Calculated properties

ZrFeAuIn (P4mm, no. 99) by PBE -> E_f -0.19 eV atom⁻¹
CrPC (R-3m, no. 166) by revTPSS (remark: doubtful: it includes the strain energy of another functional's geometry) -> E_f 0.42 eV atom⁻¹
TaRhCo2 (P4/mmm, no. 123) by r2SCAN+rVV10 -> E_f -0.25 eV atom⁻¹
Zr2TiC3 (P-3m1, no. 164) by WC (remark: doubtful: it includes the strain energy of another functional's geometry) -> E_f -0.93 eV atom⁻¹
SZO (SrZrO3) (Imma, no. 74) by PBE -> E_f -3.28 eV atom⁻¹ [expt.: SrZrO3 (Pnma): formation enthalpy = -1767.3 kJ/mol, or -3.6634 eV/atom (298 K)]
Bi4OSe4Te (Cm) by PBE+D3(BJ) -> E_f -0.44 eV atom⁻¹
Zn7SeSTe5 (Cm) by LDA -> E_f -0.47 eV atom⁻¹
Sb2Te2S (R3m, no. 160) by MACE-MPA-0+D3(BJ) (machine-learned potential) -> E_f -0.19 eV atom⁻¹
TeO2Se (P4/mmm, no. 123) by SCAN (remark: doubtful: it includes the strain energy of another functional's geometry) -> E_f -0.15 eV atom⁻¹
TiTaAl6 (Cmmm, no. 65) by PBEsol+SOC (remark: doubtful: it includes the strain energy of another functional's geometry) -> E_f -0.37 eV atom⁻¹
Au2ZnSnSe4 (Ama2, no. 40) by PET-OMAD-S (machine-learned potential) -> E_f -0.16 eV atom⁻¹
cubic fluorite stannic oxide by PBE -> E_f -1.32 eV atom⁻¹ [expt.: SnO2 (tetragonal, P42/mnm): formation enthalpy = -580.7 kJ/mol, or -2.006 eV/atom (298 K)]
palladium selenate (PdSeO4) (C2/c, no. 15) by TPSS (remark: doubtful: it includes the strain energy of another functional's geometry) -> E_f -0.43 eV atom⁻¹
Sc3B5As8 (Pm) by r²SCAN -> E_f -0.24 eV atom⁻¹
CoNi3Sn4 (R3, no. 146) by BLYP -> E_f 0.18 eV atom⁻¹
PbSrGe2O6 (P4/mmm, no. 123) by PBE+D3(BJ) -> E_f -1.79 eV atom⁻¹